DFT results

Crystal	Space group	Case	Theory	Remark	Mean electron effective mass [m_e]
ZnHfO3	R32, No. 155	+1.5% uniaxial strain along [0001]	GGA-PBEsol	-	0.36
AlB7N8	Imm2, No. 44	at 8 GPa	GFN1-xTB (tight binding)	-	1.14
V2FeAuO7	C2, No. 5	-	GGA-PBE	doubtful	2.03
AlGa3P4	R3m, No. 160	at 4.5 GPa	GGA-PBE	-	0.40